AsMn₅ in Cmmm by PBEsol (remark: doubtful) → longitudinal speed of sound in a polycrystal 6.224 km/s, transverse speed of sound in a polycrystal 3.324 km/s, elastic Debye temperature 494.6 K
PdRuSi₂ in Pmc2₁ by r2SCAN → density of states within about 0.2 eV of the Fermi level 0.138 states/eV per atom
Br₄Si in I4̄2m, at 1 GPa by PET-OMAD-S+D3(BJ) (machine-learned potential) (remark: without LO-TO splitting) → highest zone-center phonon frequency 472 cm⁻¹
O₂SSc₂ in P3̄m1, at the lattice parameters of Sc₂O₂Se by HSE06 → calculated band gap 2.92 eV
Al₃As₆Ga₄P in R3m, -1.5% strain applied along the [0001] axis by HSE06 → calculated smallest direct gap 1.751 eV, energy relative to the unstrained cell 2.278 meV/atom, uniaxial stress, positive in tension -2.155 GPa
Al₄As₂PSb in I4̄2m by r2SCAN (remark: without LO-TO splitting) → highest zone-center phonon frequency 410 cm⁻¹
Mg3Hf5ZrIn3 in P-1 by vdW-DF3-opt1 (remark: doubtful: it includes the strain energy of another functional's geometry) → energy of mixing from MgZr2In and MgHf2In in the P4/mmm structure -0.969 meV/atom
MgO₄Zn₃ in I4̄2m, +1% strain applied along the [100] axis by PET-OMat-S+D3(BJ) (machine-learned potential) → energy relative to the unstrained cell 0.256 meV/atom, uniaxial stress, positive in tension 0.652 GPa
BiSb₃Ti₄Zr₄ in Amm2 by HSEsol → density of states within about 0.4 eV of the Fermi level 0.619 states/eV per atom
Ag₃Sb in Pmmn, +2.25% (010) biaxial strain, out-of-plane dimension fixed by LDA (VWN) → density of states within about 0.2 eV of the Fermi level 0.252 states/eV per atom
Cu₂Ge₃O₈ in C2/m by HSE06 (remark: not the ground state) → calculated band gap 3.54 eV
beta-SiZr in Cmcm, +2.4% strain applied along the [010] axis by r2SCAN (remark: without LO-TO splitting) → highest zone-center phonon frequency 395 cm⁻¹
Rb2P5N in Fmmm by PET-OMat-S+D3(BJ) (machine-learned potential) (remark: doubtful: the cell and its end members may not have kept one structure) → energy of mixing from RbN3 and RbP3 in the I4/mcm structure 28.48 meV/atom
Ag₂HgS₄Sn in I4̄2m by MACE-MPA-0 (machine-learned potential) → volume 25.5 Å³ per atom
AlB₂GaN₄ in Pm by PBEsol → formation energy -0.98 eV per atom
AlAuV in P6₃/mmc by HSE06 (remark: not the ground state) → density of states within about 0.2 eV of the Fermi level 0.259 states/eV per atom, spin polarisation near the Fermi level 15.53 %, shear modulus (Hill average) 65.00 GPa, Young's modulus (Hill average) 166.2 GPa, elastic constant C11 261.3 GPa, elastic constant C12 100.8 GPa
Ta2VAlN2 in P4/nmm by WC → density of states within about 0.4 eV of the Fermi level 0.418 states/eV per atom
Ag₂Au₄La₅Y in I4mm by r2SCAN → lowest optical phonon at the zone centre (negative if imaginary) 13.58 cm⁻¹
P₂Pd₂Zr in P3̄m1 by SevenNet-0 (machine-learned potential) → elastic constant C44 36.77 GPa, Poisson's ratio (Hill average) 0.410, longitudinal speed of sound in a polycrystal 5.100 km/s, transverse speed of sound in a polycrystal 1.989 km/s, elastic Debye temperature 261.9 K
MnOZr₃ in Pm3̄m by LDA → net magnetic moment 0.52 μB per atom
MgZrZnSn in Pmmm by LDA → density of states within about 0.2 eV of the Fermi level 0.379 states/eV per atom, mean Fermi velocity 6.168 10⁵ m/s
Ni4BP in P4/mmm by mBEEF → formation energy -0.31 eV per atom
VReS3Te in P3m1, on the lattice of MoReS3Te by rVV10 → net magnetic moment 0.11 μB per atom
C₂Mo₃N₂Ta in P3m1 by PET-OMAD-S (machine-learned potential) → elastic constant C44 247.3 GPa, Poisson's ratio (Hill average) 0.239, longitudinal speed of sound in a polycrystal 7.648 km/s, transverse speed of sound in a polycrystal 4.478 km/s, elastic Debye temperature 680.3 K
MnCo5P in P4/mmm by PBEsol → formation energy -0.20 eV per atom
BaCu₃Ni₂ in P6/mmm by r2SCAN → resistivity times mean free path, ρλ (along c) 15.63 10⁻¹⁶ Ω m²
CNb₂Zn in P6₃/mmc, +2% (101̄0) biaxial strain by PET-OMat-S (machine-learned potential) → volume 15.2 Å³ per atom
CuInSn2O6 in R3 by MACE-MPA-0 (machine-learned potential) → volume 12.8 Å³ per atom
Hg₂S₅SeZn₄ in R3m, -1% (0001) biaxial strain by PBEsol → energy relative to the unstrained cell 1.585 meV/atom, mean in-plane stress, positive in tension -1.183 GPa
GaGeP in P3m1, +4.5% shear deformation between [0001] and [112̄0] by LDA → lowest optical phonon at the zone centre (negative if imaginary) 62.64 cm⁻¹
GeSi₃Ta₂ in Cm by PBEsol (remark: without LO-TO splitting) → highest zone-center phonon frequency 337 cm⁻¹
α-cristobalite SiO2 in P41212, +2% biaxial strain in the (110) plane by DD-r2SCANH → calculated band gap 10.49 eV [experimental value: unstrained SiO2 (amorphous, fused silica): band gap 8.9 eV]